DFT results

Ir12 Lu11 Sr1 (space group Cmmm)
functional: DFT-r2SCAN
D_calc: 15.85 g/cm³
energy relative to competing phases: 45 meV/atom
atomization energy per atom: 6.54 eV per atom
total density of states (TDOS) at EF: 0.24 per eV per atom

KCl3 (space group C2/m)
functional: r²SCAN+rVV10
D_calc: 2.18 g/cm³
atomization energy per atom: 2.45 eV per atom

CaMgSi (space group Pnma)
functional: DFT-r2SCAN
D_calc: 2.24 g/cm³
atomization energy per atom: 3.32 eV per atom

F16 Pd1 Sb2 Zn1 (space group P1̄)
functional: r²SCAN+rVV10
D_calc: 4.28 g/cm³
atomization energy per atom: 3.52 eV per atom

Ca3Cu2Si2 (space group Immm)
functional: DFT-r2SCAN
D_calc: 3.22 g/cm³
energy relative to competing phases: 37 meV/atom
atomization energy per atom: 3.74 eV per atom
total density of states (TDOS) at EF: 0.48 per eV per atom

Ca3 Li3 P2 Zn2 (space group R3m)
functional: DFT-PBE
D_calc: 2.71 g/cm³
energy relative to competing phases: 61 meV/atom
atomization energy per atom: 2.64 eV per atom
total density of states (TDOS) at EF: 0.19 per eV per atom

Rh1 Sn4 (space group P3₁21)
functional: DFT-r2SCAN
D_calc: 8.23 g/cm³
energy relative to competing phases: 25 meV/atom
atomization energy per atom: 3.92 eV per atom
total density of states (TDOS) at EF: 0.35 per eV per atom

Hf5 Pt19 (space group P6̄2m)
functional: DFT-r2SCAN
D_calc: 19.88 g/cm³
energy relative to competing phases: 49 meV/atom
atomization energy per atom: 6.75 eV per atom
total density of states (TDOS) at EF: 0.48 per eV per atom

Ba2 Cu1 Ga3 La2 (space group Pmm2)
functional: r²SCAN+rVV10
D_calc: 5.82 g/cm³
energy relative to competing phases: 81 meV/atom
atomization energy per atom: 3.68 eV per atom
total density of states (TDOS) at EF: 0.51 per eV per atom

Au3 Pd2 Sm1 (space group P6/mmm)
functional: DFT-r2SCAN
D_calc: 13.61 g/cm³
energy relative to competing phases: 99 meV/atom
total density of states (TDOS) at EF: 0.27 per eV per atom

Au1 Ba1 Si1 (space group Immm)
functional: DFT-r2SCAN
D_calc: 7.27 g/cm³
atomization energy per atom: 4.05 eV per atom
total density of states (TDOS) at EF: 0.508 per eV per atom

Bi1 F8 In1 (space group P6₂22)
functional: r²SCAN+rVV10
D_calc: 4.76 g/cm³
energy relative to competing phases: 51 meV/atom
atomization energy per atom: 3.50 eV per atom